First-principles data

baddeleyite-type HfO2, F_O-Si_Hf associate, charge -1, on the O site with 4 Hf at 2.14 to 2.25 Å, atom: F with 3 Hf at 2.17 to 2.27 Å, 3 O at 2.41 to 2.56 Å and 1 Si at 2.69 Å, part of the defect by HSE06 ΔSCF on r2SCAN geometries (remark: such values missed their lab check, which had only other elements) -> core-level F 1s binding-energy shift (relative to F on O's site at charge +1) -0.96 eV